Computed values

Formula, Symmetry, Functional, Maximum magnetic moment on an individual atom [Bohr magnetons], Magnetization [T], Magnitude of the spin polarization at the Fermi level [%], Energy change from FM to the most stable non-FM ordering [meV per magnetic atom]
Pd₈Fe₃, "C2/m, monoclinic", DFT-r2SCAN, 3.52, 0.90, 50, 39.9